DFT results

Cs4KRbSb2 (space group P-62m)
functional: PET-OMat-S (machine-learned potential)
remark: without LO-TO splitting
highest optical phonon frequency at Γ: 111 cm^-1

TaW7 (space group Immm)
functional: r²SCAN
volume per atom: 16.1 Å^3/atom

NbSe5Ta (space group Pm)
functional: r²SCAN
calculated E_gap: 0.00 eV

Si4Sn (space group I-4m2)
functional: LDA
volume per atom: 21.9 Å^3/atom

Bi3GaS3Te3 (space group Pm), +1.2% biaxial strain in the (001) plane
functional: rev-vdW-DF2
volume per atom: 29.8 Å^3/atom

NiRu2Si2Sn (space group P4/mmm), at the lattice parameters of Ru2NiGeSi2
functional: r²SCAN
remark: doubtful: a control may not isolate what it is meant to, or may not be quite as described
second-order elastic constant C44: 103.4 GPa

Cu2NbTa3W2 (space group Pmm2)
functional: MACE-MPA-0 (machine-learned potential)
remark: without LO-TO splitting
highest optical phonon frequency at Γ: 187 cm^-1

Al6HfIn4Ti (space group I-42m)
functional: HSE06
calculated E_gap: 0.00 eV